First-principles data

EAM (force field) run on Au4Ag in C2/m, +0.5% uniaxial strain along [010] finished: cell volume per atom = 16.9 Å³/atom
SevenNet-l3i5 (machine-learned potential) run on tetragonal CoPdSi4 in P4/mmm (remark: doubtful: it relaxed to a cell whose proportions differ from the given one's by over 8%; without LO-TO splitting) finished: highest phonon wavenumber at q = 0 (without LO–TO splitting) = 380 cm-1